Computed values

Calculations on Hf4Ni4BiSb3 (space group Fmm2) with HSE06+D3(BJ) (remark: doubtful: it includes the strain energy of another functional's geometry) yield a formation energy of -0.43 eV/atom.
Calculations on PdCs₂TeSe (space group Pmc2₁) with AM05 yield a formation energy of -0.81 eV/atom.
With DFT-PBEsol, we obtain for WSi₂C₃ (space group I4̄m2) a formation energy of 0.25 eV/atom.
With r2SCAN+rVV10, we obtain for ZrReS4 (space group C2/m) a formation energy of -1.12 eV/atom.
Calculations on HgCd₂SeTe₂ (space group Cm) with OFR2 (remark: doubtful: it includes the strain energy of another functional's geometry) yield a formation energy of -0.41 eV/atom.
With SevenNet-l3i5 (machine-learned potential), we obtain for Cu₃AuPd (space group C2/c) a formation energy of -0.11 eV/atom.
Calculations on scheelite-type cesium pertechnetate (space group I4₁/a) with DFT-PBEsol yield a formation energy of -1.82 eV/atom.
With optB88-vdW, we obtain for TaLaN₂O (space group Pmc2₁) (remark: doubtful: it includes the strain energy of another functional's geometry) a formation energy of -2.43 eV/atom.
With DFT (LDA), we obtain for AlCuW (space group P3₁12) (remark: doubtful: it includes the strain energy of another functional's geometry) a formation energy of 0.22 eV/atom.
With DFT (r2SCAN), we obtain for GaInO₂ (space group R3̄m) a formation energy of -1.64 eV/atom.
Calculations on Au₅Pt₅Ba₂ (space group Pmmm) with PET-OMat-S (machine-learned potential) yield a formation energy of -0.51 eV/atom.
Calculations on RhKF₆ (space group R3̄m) with BLYP (remark: doubtful: it includes the strain energy of another functional's geometry) yield a formation energy of -2.02 eV/atom.
Calculations on W₅TaAs₆ (space group Amm2) with MS-B86bl (remark: doubtful: it includes the strain energy of another functional's geometry) yield a formation energy of 0.06 eV/atom.
Calculations on K2BC3N3 (space group Fdd2) with hybrid DFT (HSE06) yield a formation energy of -0.22 eV/atom.
Calculations on LaCrCl6 (space group Fm-3m) with optPBE-vdW yield a formation energy of -1.82 eV/atom.
Calculations on Tl₃Cs₂Cl₅ (space group C2/m) with OFR2 (remark: doubtful: it includes the strain energy of another functional's geometry) yield a formation energy of -1.45 eV/atom.
Calculations on GaIn₅Sb₆ (space group C2) with DFT (r2SCAN) yield a formation energy of -0.24 eV/atom.
With optPBE-vdW, we obtain for RuHf₂ (space group P4/mmm) (remark: doubtful: it includes the strain energy of another functional's geometry) a formation energy of -0.51 eV/atom.
With OFR2, we obtain for ZnCP₂ (space group I4̄2d) (remark: doubtful: it includes the strain energy of another functional's geometry) a formation energy of 0.49 eV/atom.
With DFT-PBEsol, we obtain for Co₂Gd₂BC₃ (space group P1) a formation energy of -0.40 eV/atom.
With r2SCAN+SOC, we obtain for CsK2CdF5 (space group Immm) (remark: doubtful: it includes the strain energy of another functional's geometry) a formation energy of -2.81 eV/atom.
With vdW-DF2, we obtain for Sn₃Pd₂RuMg₃ (space group P6̄2m) (remark: doubtful: it includes the strain energy of another functional's geometry) a formation energy of -0.26 eV/atom.
Calculations on Ba4AuAg2 (space group C2/m) with hybrid DFT (HSE06) (remark: doubtful: it includes the strain energy of another functional's geometry) yield a formation energy of -0.35 eV/atom.
Calculations on Ge₅SiC (space group Imm2) with r2SCAN+SOC yield a formation energy of 0.32 eV/atom.
With r2SCAN+D3(BJ), we obtain for Hf₃S₂SeTe₃ (space group P31m) a formation energy of -1.37 eV/atom.
With SevenNet-l3i5 (machine-learned potential), we obtain for ZnMgGe₃O₈ (space group Cm) a formation energy of -1.78 eV/atom.
With SevenNet-l3i5+D3(BJ) (machine-learned potential), we obtain for a sheet of CaS2O6 (space group R3) (1 layer) a formation energy of -1.75 eV/atom.
With MACE-MPA-0 (machine-learned potential), we obtain for Cd₄Rb₂Cs₂Sb₃As (space group I4mm) a formation energy of -0.40 eV/atom.
Calculations on GaCo₃Sc₂ (space group P6₃/mmc) with DFT (r2SCAN) yield a formation energy of -0.44 eV/atom.
With PET-OMat-S+D3(BJ) (machine-learned potential), we obtain for Sn₂ZrS₅Se (space group Cm) a formation energy of -0.83 eV/atom.
With r2SCAN+rVV10, we obtain for Ni₂Pd (space group P3̄m1) (remark: doubtful: it includes the strain energy of another functional's geometry) a formation energy of 0.07 eV/atom.
With DFT-PBEsol, we obtain for Fe5PtPd3Ni (space group P4mm) a formation energy of -0.05 eV/atom.